5-layer stack of BN in Ab Ba Ac Ba Ab stacking, stacking listed bottom to top, anions in uppercase / optB86b-vdW (remark: not checked against measurements) / lattice const. (fixed to the 1L value) 2.510 angstrom / Eb per interface 25.47 meV Å⁻² / ΔV (top vacuum − bottom vacuum) 0.0 mV / out-of-plane 2D polarisation (positive upwards) 0.000 pC/m
4-layer WSe2 slab with an AbA-CaC-AcA-CbC stacking sequence, stacking listed bottom to top, anions in uppercase / r²SCAN+rVV10 / lattice const. (fixed to the 1L value) 3.303 angstrom
R-type 2L-MoS2 in a sliding-induced stacking transition from AbA BcB to AbA CaC, under a normal load of 0.5 GPa, stacking sequence read from the bottom, uppercase = anion / r²SCAN+rVV10 (remark: not checked against measurements) / lattice const. (fixed to the 1L value) 3.171 angstrom / change in the electrostatic potential offset (upper vacuum plateau minus lower) 124.3 mV / switchable 2D polarisation (half the magnitude of the change in vertical dipole per unit area) 0.550 pC/m / sliding energy barrier 17.31 meV per unit cell / area-normalized sliding barrier 1.988 meV Å⁻² / critical shear stress for interlayer sliding 546 MPa